Calculated properties

r²SCAN+rVV10 run on HfZr4Se10 (space group P-3m1), +3% uniaxial strain along [11-20], other dimensions held finished: mean distance to the closest neighbouring atom = 2.685 angstrom, shortest Se–X distance (X in the first shell) = 2.672 angstrom, distance from selenium to the furthest atom in its first coordination sphere = 2.711 angstrom
CAM-B3LYP run on HgTe (space group F-43m), +2.4% biaxial strain in the (001) plane, other dimensions held (remark: doubtful: the run may have ended in a false, metastable or unconverged electronic or spin state) finished: E_strained − E_unstrained = 19.31 meV per atom, mean biaxial stress (tension positive) = 1.818 GPa
DFT (r2SCAN) run on InPd3 (space group Pm-3m), under biaxial strain of -1.5% in the (111) plane finished: atomic volume = 15.7 Å3/atom
DFT (PBEsol) run on YTiWIr2 (space group I-4m2) (remark: without LO-TO splitting) finished: top zone-centre optical mode = 285 cm^-1
DFT (PBEsol) run on PbLi2GeSeS3 (space group Cm) finished: bulk modulus K = 42 GPa
OFR2 run on Ag5AuIn2 (space group I4/mmm) (remark: doubtful: it includes the strain energy of another functional's geometry) finished: E_form = -0.07 eV atom⁻¹
LAK run on Ga2BAlN3P (space group Pm) finished: hole conductivity effective mass (directional harmonic mean) = 0.449 m_e
optB88-vdW run on YMg2 (space group I4/mmm) finished: bulk modulus K = 36 GPa